DFT results

* wurtzite GaN (P63mc), Cd on Ga's site next to S on N's site, charge +1, spin 1/2, about C1 symmetry, nucleus: Ga with 4 N at 1.93 to 1.95 Å, 1.95 Å from the atom with the most spin, the lower in isotropic coupling's size of 2 such: DD-PBE0 on HSE06 geometries nuclear quadrupole coupling constant (NQCC) of gallium-69 11.1 MHz, integrated spin magnetization in the atom's Voronoi volume -0.003 electrons
* β-Ga2O3, technetium atom occupying a gallium lattice site, charge +3, spin 1/2, on the Ga site with 4 O at a mean 1.84 Å, about Cs symmetry, nucleus: Ga with 6 O at 1.91 to 2.20 Å, 3.49 Å from the atom with the most spin, mean of 2 alike: HSE06 nuclear quadrupole coupling constant (NQCC) of gallium-69 22.1 MHz, nuclear quadrupole coupling asymmetry η 0.73, integrated spin magnetization in the atom's Voronoi volume 0.000 electrons